Calculated properties

Q: What does r2SCAN+rVV10 give for a Ni substitutional on Mo (Ni_Mo) in orthorhombic MoP2 in #36 (substituted fraction x = 1/12)?
A: The substitution energy is 2.24 eV.

Task: estimate the HSE06 hybrid DFT result for Y substituting for Sr in SrAuP in P213 (1 in 8) (remark: doubtful: it includes the strain energy of another functional's geometry).
Answer: substitution energy 0.34 eV

Task: estimate the optB88-vdW result for a Si substitutional on B (Si_B) (next to 4 As) in rhombohedral B4PAs2Sb in #160 (substituted fraction x = 1/16) (remark: doubtful: it includes the strain energy of another functional's geometry).
Answer: substitution energy 1.82 eV

Task: estimate the MACE-MPA-0 (machine-learned potential) result for Tl substituting for In (site 2 of 2) in Mg12RhIn3 in P4/mmm (1 in 6).
Answer: substitution energy 0.15 eV

Q: What does r2SCAN meta-GGA give for a Ge substitutional on C (Ge_C) in GaTi2C MAX phase (substituted fraction x = 1/8)?
A: The substitution energy is 4.20 eV.

Task: estimate the DFT (PBEsol) result for a La substitutional on Ca (La_Ca) in trigonal AlInCaF6 in #149 (substituted fraction x = 1/6).
Answer: substitution energy 1.50 eV

Q: What does BEEF-vdW give for a Sb substitutional on Te (Sb_Te) in tetragonal Ga2S2Te in #109 (substituted fraction x = 1/8) (remark: doubtful: it includes the strain energy of another functional's geometry)?
A: The substitution energy is 1.15 eV.

Q: What does PET-OMat-S (machine-learned potential) give for a Hf substitutional on Mo (Hf_Mo) in tetragonal MoTiNb2C4 in #119 (substituted fraction x = 1/4)?
A: The substitution energy is -2.38 eV.

Q: What does HSE06+D3(BJ) give for a Se substitutional on S (Se_S) in 1T-NbS2 in #164 (substituted fraction x = 1/18) (remark: doubtful: the cells may differ in a second way, such as a distortion that only some of them made, so their differences needn't come from the stated change)?
A: The substitution energy is 0.29 eV.

Task: estimate the r2SCAN meta-GGA result for a Zn substitutional on Ga (Zn_Ga) (site 1 of 2) in tetragonal Ga2FeRu4Mn in #123 (substituted fraction x = 1/8).
Answer: substitution energy 1.01 eV

Task: estimate the MACE-MPA-0+D3(BJ) (machine-learned potential) result for a Si substitutional on In (Si_In) (site 2 of 5) in trigonal GaIn5Se6 in #156 (substituted fraction x = 1/20).
Answer: substitution energy 0.75 eV

Q: What does HSE06 hybrid DFT give for a Cd substitutional on Al (Cd_Al) (site 3 of 4) in triclinic Al9TaTi2 in #2 (substituted fraction x = 1/18)?
A: The substitution energy is 1.51 eV.

Task: estimate the r2SCAN+rVV10 result for a Co substitutional on Ni (Co_Ni) in rhombohedral NiLi2O6I in #146 (substituted fraction x = 1/4) (remark: doubtful: it includes the strain energy of another functional's geometry).
Answer: substitution energy -1.03 eV

Q: What does PET-OMAD-S (machine-learned potential) give for a Ga substitutional on Zn (Ga_Zn) (site 2 of 2) in tetragonal ordered Cd0.25Hg0.375Zn0.375Te in #81 (substituted fraction x = 1/6)?
A: The substitution energy is 0.34 eV.

Task: estimate the mBEEF result for a Ru substitutional on Ni (Ru_Ni) in delta-Ni2Al3 in #164 (substituted fraction x = 1/12) (remark: doubtful: it includes the strain energy of another functional's geometry).
Answer: substitution energy 0.50 eV

Task: estimate the PET-MAD-S 1.6 (machine-learned potential) result for an Y substitutional on Nb (Y_Nb) (site 2 of 2) in hexagonal NbSe2 in #194 (substituted fraction x = 1/12) (remark: doubtful: it includes the strain energy of another functional's geometry).
Answer: substitution energy -0.99 eV

Q: What does r2SCAN meta-GGA give for a Ga substitutional on In (Ga_In) in orthorhombic In2PtSc in #63 (substituted fraction x = 1/16)?
A: The substitution energy is -0.21 eV.

Q: What does DFT (PBEsol) give for a Re substitutional on In (Re_In) in zinc-blende InAs (substituted fraction x = 1/16)?
A: The substitution energy is 3.00 eV.

Q: What does PET-OMAD-S (machine-learned potential) give for Hg substituting for Al (6-fold site) in Ca3Mg2Al7 in C2/m (1 in 21)?
A: The substitution energy is -0.23 eV.

Q: What does DFT (PBEsol) give for a La substitutional on Y (La_Y) in tetragonal Ga2Fe2YC in #123 (substituted fraction x = 1/4)?
A: The substitution energy is 0.45 eV.

Q: What does r2SCAN meta-GGA give for Te substituting for Se in Ga2SSe2 in Imm2 (1 in 18)?
A: The substitution energy is 0.66 eV.

Task: estimate the vdW-DF-cx result for a W substitutional on Sc (W_Sc) (8-fold site) in tetragonal InZn2Sc3 in #123 (substituted fraction x = 1/12) (remark: doubtful: it includes the strain energy of another functional's geometry).
Answer: substitution energy 2.05 eV

Q: What does MS0 give for a Li substitutional on In (Li_In) in wurtzite InN (substituted fraction x = 1/18) (remark: doubtful: it includes the strain energy of another functional's geometry)?
A: The substitution energy is 2.66 eV.

Task: estimate the DFT (PBEsol) result for a Sn substitutional on In (Sn_In) in trigonal InPd2S3 in #164 (substituted fraction x = 1/6).
Answer: substitution energy 0.24 eV